Computed values

| compound | space group | system | method | remark | result |
|---|---|---|---|---|---|
| TiTa2CN2 | P-3m1, #164 | - | r²SCAN+SOC | - | N(E) within ~0.2 eV of E_F 0.426 states/eV per atom |
| NiCu2 | P-3m1, #164 | - | SCAN | - | N(E) within ~0.2 eV of E_F 0.568 states/eV per atom; ⟨v_F⟩ 4.999 10⁵ m/s |
| NbPtAl2 | P4/mmm, #123 | +1.5% uniaxial deformation along [001] | SCAN | doubtful: it relaxed to a cell whose proportions differ from the given one's by over 8% | N(E) within ~0.2 eV of E_F 0.425 states/eV per atom; ⟨v_F⟩ 5.218 10⁵ m/s; elastic strain energy 1.327 meV/atom; σ_uniaxial (tensile > 0) 1.786 GPa |
| Ca2Pd3Au | R-3m, #166 | - | GGA-PBEsol | - | N(E) within ~0.2 eV of E_F 0.464 states/eV per atom; G_Hill 44.43 GPa; E_Hill 117.2 GPa; elastic stiffness c11 169.0 GPa; elastic stiffness c12 72.25 GPa; elastic stiffness c13 74.36 GPa |
| Ir3In | Pm-3m, #221 | - | HSE | - | N(E) within ~0.2 eV of E_F 0.654 states/eV per atom; G_Hill 90.05 GPa; E_Hill 243.9 GPa; elastic stiffness c11 339.1 GPa; elastic stiffness c12 249.3 GPa; elastic stiffness c44 143.1 GPa |
| Si7C | P-4m2, #115 | under an applied pressure of 5 GPa | GFN1-xTB (tight binding) | - | N(E) within ~0.2 eV of E_F 0.045 states/eV per atom |
| Ni3Cu | I4/mmm, #139 | - | GGA-PBEsol | - | N(E) within ~0.2 eV of E_F 1.237 states/eV per atom; ⟨v_F⟩ 2.152 10⁵ m/s; electron spin polarization in an energy window around E_F -67.55 %; highest spin magnetic moment among all atomic sites 0.545 μ_B |
| Sb3Ga2N4As | R3m | on the lattice of In3Ga2N4As | GGA-PBEsol | doubtful | N(E) within ~0.2 eV of E_F 0.247 states/eV per atom |
| TiHfSSe3 | P3m1 | - | rVV10 | - | N(E) within ~0.2 eV of E_F 0.171 states/eV per atom |
| Ba3MgO | Pm-3m, #221 | (001) in-plane biaxial strain of -1% | SOGGA | - | N(E) within ~0.2 eV of E_F 0.995 states/eV per atom; elastic strain energy 0.711 meV/atom; mean in-plane normal stress in the tension-positive convention -0.321 GPa |
| ZrMoSiGe | Pmm2 | on the lattice of TiMoSiGe | HSE | - | N(E) within ~0.2 eV of E_F 0.395 states/eV per atom |
| W2CoPt | Pmm2, #25 | - | HSE | - | N(E) within ~0.2 eV of E_F 0.406 states/eV per atom; ⟨v_F⟩ 6.231 10⁵ m/s |
| Sc2Si | Cmcm, #63 | lattice parameters set to Y2Si values | HSE | - | N(E) within ~0.2 eV of E_F 0.328 states/eV per atom |
| ZrNbSn | I4/mmm, #139 | (110) in-plane biaxial strain of +3% | WC | - | N(E) within ~0.2 eV of E_F 0.623 states/eV per atom |
| BaIrSiO6 | P312, #149 | ε = +2% along [11-20], all other strain components zero | r²SCAN | - | N(E) within ~0.2 eV of E_F 0.201 states/eV per atom; electron spin polarization in an energy window around E_F 62.16 %; highest spin magnetic moment among all atomic sites 1.260 μ_B; elastic strain energy 4.058 meV/atom; σ_uniaxial (tensile > 0) 4.630 GPa |
| HfPdCuSi2 | I-4m2, #119 | - | r²SCAN+rVV10 | - | N(E) within ~0.2 eV of E_F 0.252 states/eV per atom |